{"formula": "SmYO2Br2", "sg": "No. 74", "case": "(001) biaxial strain, ε = -1%", "xc": "MACE-MPA-0+D3(BJ) (machine-learned potential)", "strain energy E_s [meV/atom]": 1.898, "average in-plane stress (tensile positive) [GPa]": -1.504}
{"formula": "Ga2S2Se", "sg": "No. 9", "case": "(001) biaxial strain, ε = -1%", "xc": "PBEsol", "strain energy E_s [meV/atom]": 0.943, "average in-plane stress (tensile positive) [GPa]": -0.696}